DFT results

- platinum ditelluride (P-3m1): PBE+D3(BJ) elastic modulus C33 77.92 GPa, elastic modulus C44 47.38 GPa, ν_VRH 0.254, vL (polycrystal) 3.527 km s⁻¹, polycrystalline shear wave velocity 2.025 km s⁻¹, elastic-constant Debye temperature TD 232.2 K
- Ta2AlNi (Pmm2), at 8 GPa: PBEsol a-axis length 2.773 Å, b 4.450 Å, unit-cell edge length c 4.714 Å, ρ 12.78 g cm⁻³, average nearest-neighbor distance 2.660 Å, average distance from the Ta site to its 12 nearest neighbors 2.747 Å
- Mn2AuIn (P4/mmm), +2% biaxial strain in the (110) plane: PBE a-axis length 3.432 Å, unit-cell edge length c 6.039 Å, ρ 9.847 g cm⁻³, average nearest-neighbor distance 2.785 Å, minimum distance from In to its nearest neighbors 2.903 Å, maximum first-shell In–neighbour separation r_max 3.019 Å
- LaBiFe2O6 (R32), at 5 GPa: PBEsol magnetic moment per atom 0.56 μB/atom